[r2SCAN] NbO₃Pb (Pm3̄m): density = 8.648 g/cm³, mean distance to the nearest neighbour = 2.197 Å, lattice constant a = 4.058 Å, mean distance from the Nb site to its 6 nearest neighbours = 2.029 Å
[r2SCAN] sodium lanthanum titanate (P4/mmm), +1% biaxial strain in the (100) plane: lattice constant c = 7.905 Å, density = 4.951 g/cm³, mean distance to the nearest neighbour = 2.094 Å, shortest distance from La to its first shell of neighbours = 2.666 Å, longest distance from La to its first shell of neighbours = 2.739 Å, strain normal to the (100) plane = -0.631 %